Simulation summary

Calculations on the Mo3V3Sb2 (10-10) surface (space group R32) (film thickness 6.1 Å) with PET-OMAD-S (machine-learned potential) yield a surface energy per unit area of 2.26 J/m².
Calculations on the (100) surface of Mg4CuZn (space group I422) (16.4 Å film) with DFT-HSE06 (remark: doubtful: it includes the strain energy of another functional's geometry) yield a surface energy per unit area of 0.97 J/m².
Calculations on the (10-10) surface of W5Mo3 (space group R32) (4.1 Å film) with DFT-r2SCAN yield a surface energy per unit area of 3.44 J/m².
Calculations on the Hf6C3N2O (100) surface (space group C2/m) (film thickness 20.5 Å) with SevenNet-0 (machine-learned potential) yield a surface energy per unit area of 1.58 J/m².
Calculations on the In2PdZr (110) surface (space group P4/mmm) (film thickness 9.1 Å) with DFT-PBEsol yield a surface energy per unit area of 1.26 J/m².
With DFT-PBEsol, we obtain for the Ni2CoMn (100) surface (space group I4/mmm) (film thickness 6.9 Å) a surface energy per unit area of 2.68 J/m².
With DFT-PBEsol, we obtain for the Sc4SiTe3 (100) surface (space group I4/mmm) (film thickness 5.7 Å) a surface energy per unit area of 0.49 J/m².
With DFT-HSE06, we obtain for the PbIn2HgCl4 (010) surface (space group C2/m) (film thickness 4.3 Å) a surface energy per unit area of 0.09 J/m².